Simulation summary

Q: What does HSE give for Y5PtS4 (space group I4/mmm)?
A: The density of states within about 0.2 eV of the Fermi level is 0.399 states/eV per atom.

Q: What does GGA-PBEsol give for Y5Bi4Se(100) (space group I4/m) (14.5 Å film)?
A: The density of states within about 0.2 eV of the Fermi level is 0.251 states/eV per atom.